Simulation summary

γ-copper(I) bromide, +2% uniaxial strain along [111] by PBEsol => strain energy Es 0.909 meV/atom
RbAlPBr [Cc, No. 9] by vdW-DF-C09 => hole eff. mass (directional harmonic avg.) 1.718 m_0
Hf₂MoN₃ [I4/mmm, No. 139] by MACE-MPA-0 (machine-learned potential) => B0 309 GPa
In₅Al₂GaSe₈ [C2, No. 5], on the lattice of In5Al2GaTe8 by r2SCAN => calculated smallest valence-to-conduction band gap at the same k-point 0.873 eV